revTPSS predicts that lanthanum yttrium silicide (La2Y2Si3) (No. 187) has a density of states within about 0.2 eV of the Fermi level of 0.956 states/eV per atom. DFT-PBEsol predicts that TaW2 intermetallic (No. 69) (+1.5% uniaxial strain along [010]) has a density of states within about 0.2 eV of the Fermi level of 0.458 states/eV per atom and a mean Fermi velocity of 7.550 10⁵ m/s. DFT-r2SCAN predicts that copper lead titanium oxide (Cu2PbTiO4) (No. 119) (remark: doubtful) has a density of states within about 0.2 eV of the Fermi level of 0.324 states/eV per atom. DFT-r2SCAN predicts that SnBi intermetallic (No. 225) has a density of states within about 0.2 eV of the Fermi level of 0.514 states/eV per atom, a shear modulus (Hill average) of 25.67 GPa, a Young's modulus (Hill average) of 66.00 GPa, an elastic constant C11 of 122.1 GPa, an elastic constant C12 of 16.00 GPa and an elastic constant C44 of 15.04 GPa.